Computed values

crystal	symmetry	theory	remark	result
La3GeS2	P-3m1, trigonal	SOGGA	doubtful: it includes the strain energy of another functional's geometry	formation energy -1.69 eV per atom
LaFAt2	R3m, rhombohedral	r2SCAN+D3(BJ)	-	volume 33.0 Å³ per atom